With r2SCAN+rVV10, we obtain for SnSTe [P-6m2] a ΔEf of -0.06 eV atom⁻¹.